PW91 gives cubic strontium stannate (Pm-3m) (remark: without LO-TO splitting) a highest zone-center phonon frequency of 659 cm⁻¹. PBE+D3 predicts that Heusler AuAgZn2 (remark: without LO-TO splitting) has a highest zone-center phonon frequency of 135 cm⁻¹. PET-OMAD-S+D3(BJ) (machine-learned potential) predicts that monoclinic W3MoS6Te2 (Pm) has a lowest optical phonon at the zone centre (negative if imaginary) of 26.57 cm⁻¹. optB88-vdW predicts that rhombohedral ReSTe (R3m) (remark: without LO-TO splitting) has a highest zone-center phonon frequency of 362 cm⁻¹. CHGNet 0.3.0 (machine-learned potential) predicts that cubic CdHgNi4O8 (F-43m) (remark: without LO-TO splitting) has a highest zone-center phonon frequency of 630 cm⁻¹. DFT (PBEsol) gives orthorhombic Zr2SiGe (Pmmm) a density of 6.487 g/cm³, a mean distance to the nearest neighbour of 2.736 Å, a lattice constant a of 3.817 Å, a lattice constant b of 3.921 Å, a lattice constant c of 4.843 Å and a mean distance from the Zr site to its 12 nearest neighbours of 2.978 Å. DFT (PBE) gives tetragonal RuCoAl2 (P4/mmm) a density of states within about 0.2 eV of the Fermi level of 0.554 states/eV per atom, a mean Fermi velocity of 3.966 10⁵ m/s, a shear modulus (Hill average) of 109.6 GPa, a Young's modulus (Hill average) of 275.4 GPa, an elastic constant C11 of 301.6 GPa and an elastic constant C12 of 124.2 GPa. DFT (PBEsol) gives monoclinic YSc4In2N7 (Cm) a hole mass (harmonic mean over directions) of 0.461 m_e. DFT (PBE) gives chalcopyrite silver gallium sulfide ((001) biaxial strain, ε = -2%) a strain normal to the (001) plane of 2.768 %. r2SCAN meta-GGA predicts that LaThW2B8 (Amm2) (+0.75% biaxial strain in the (001) plane) has a volume of 11.6 Å³ per atom. WC gives AlB2-type tantalum diboride a lowest optical phonon at the zone centre (negative if imaginary) of 409.2 cm⁻¹. revTPSS gives tetragonal In4PAs3 (P-4m2) (remark: doubtful: so small a gap may close between the k-points) a calculated band gap of 0.08 eV. DFT (PBE) predicts that orthorhombic iridium disulfide (Pnnm) (remark: doubtful: it includes the strain energy of another functional's geometry) has a formation energy of -0.31 eV per atom. Experimentally, IrS2 (Pnma) has a formation enthalpy of -0.4598 eV/atom (298.15 K). HSE06@PBE predicts that Al2PAs (R3m) (+1% biaxial strain in the (0001) plane, other dimensions held) has a calculated smallest direct gap of 2.871 eV. DFT (PBE) gives orthorhombic Y4HfZrO10 (Amm2) ((100) biaxial strain, ε = +1.5%) a hole mass (harmonic mean over directions) of 1.720 m_e, an energy relative to the unstrained cell of 5.849 meV/atom and a mean in-plane stress, positive in tension of 4.089 GPa. MACE-MPA-0 (machine-learned potential) predicts that hexagonal Cu6MgO4 (P63mc) has a volume of 11.7 Å³ per atom. SCAN gives tetragonal Ga3Al (P4/mmm) a density of states within about 0.2 eV of the Fermi level of 0.344 states/eV per atom. DFT-LDA gives InGaSb2 (P3m1) (-3% biaxial strain in the (10-10) plane) a lowest optical phonon at the zone centre (negative if imaginary) of 23.19 cm⁻¹. r2SCAN meta-GGA predicts that orthorhombic RuCo4Si10 (Immm) (remark: doubtful: it includes the strain energy of another functional's geometry) has a formation energy of -0.37 eV per atom. revPBE+D3(BJ) predicts that rhombohedral SrSn2As2 (R-3m) ((0001) biaxial strain, ε = +0.8%) (remark: without LO-TO splitting) has a highest zone-center phonon frequency of 195 cm⁻¹. DFT (PBEsol) predicts that hexagonal WMoCo6 (P-6m2) (at a pressure of 5 GPa) has a volume of 10.9 Å³ per atom. DFT (PBEsol) predicts that tetragonal NaCa (P4/mmm) (keeping the SrCa lattice) (remark: without LO-TO splitting) has a highest zone-center phonon frequency of 117 cm⁻¹. DFT (PBEsol) gives tetragonal Ba2SnPbO6 (P4/mmm) a volume of 14.9 Å³ per atom. PET-OMat-S (machine-learned potential) predicts that rhombohedral Pt3TeO6 (R3) has a volume of 13.6 Å³ per atom. PBE+D3(BJ) predicts that ZnGeO3 (C2/c) (+3.6% uniaxial strain along [001]) has a mean electron effective mass of 0.30 electron masses. r2SCAN meta-GGA gives a nanosheet of chromium(III) oxychloride an ionization potential of 6.47 eV. DFT-LDA gives a nanosheet of GeSc2S2Te2 (remark: doubtful) a work function of 5.62 eV. DFT (PBEsol) predicts that rhombohedral BiFeS3 (R3m) has a lattice constant a of 6.481 Å, a lattice constant c of 8.156 Å, a density of 6.061 g/cm³, a mean distance to the nearest neighbour of 2.324 Å, a shortest distance from Fe to its first shell of neighbours of 2.250 Å and a longest distance from Fe to its first shell of neighbours of 2.398 Å. PW91 gives ZrW5N6 (P-31m) a density of states within about 0.4 eV of the Fermi level of 0.436 states/eV per atom. DFT (PBE) gives Dy7Co4InGe12 (P4/m) a formation energy of -0.68 eV per atom. LDA (VWN) predicts that rock-salt yttrium arsenide (Fm-3m) has a density of states within about 0.2 eV of the Fermi level of 0.117 states/eV per atom, a Drude plasma energy (mean over directions) of 2.530 eV and a resistivity times mean free path, ρλ (mean over directions) of 55.65 10⁻¹⁶ Ω m². PET-OMat-S (machine-learned potential) gives trigonal InAlPAs (P3m1) a volume of 24.9 Å³ per atom.